Task: estimate the r2SCAN+rVV10 result for triclinic Ti₂Ta₂Ru₂Co₃Ni₃ (P1, triclinic) (remark: doubtful: it includes the strain energy of another functional's geometry).
Answer: relative energy vs. R3m ordering -5.681 meV per atom

Task: estimate the TPSSh result for monoclinic SrLaAsSe (C2, monoclinic) (remark: doubtful: it includes the strain energy of another functional's geometry).
Answer: relative energy vs. R3m ordering 10.79 meV per atom